Task: estimate the r2SCAN meta-GGA result for Mn1 Pt1 Ti2 (P4/mmm).
Answer: field gradient Vzz (Pt) -19.9 ×10²¹ V/m² and field gradient's asymmetry (Pt) 0.00

Task: estimate the r2SCAN + SOC result for Co1 Ir1 Ni2 Rh1 (P2₁/m).
Answer: orbital moments (spins along [1 0 0.03], Co) 0.070 μB, orbital moments (spins along [1 0 0.03], Rh) 0.057 μB, orbital moments (spins along [1 0 0.03], Ir) 0.049 μB, orbital moments (spins along b, Rh) 0.055 μB and orbital moments (spins along b, Ir) 0.055 μB